Calculated properties

compound & theory & 1/α at 30.4 nm (TDDFT) [nm] & 1/α at 58.4 nm (TDDFT) [nm] & TD-DFT reflectivity R at λ = 30.4 nm [%] & TD-DFT reflectivity R at λ = 58.4 nm [%] & attenuation length at λ = 30.4 nm normalized to its value at λ = 58.4 nm \\
\hline
PbCl2-type EuCl2 & LDA & 35.9 & 11.1 & 0.79 & 5.8 & 3.2 \\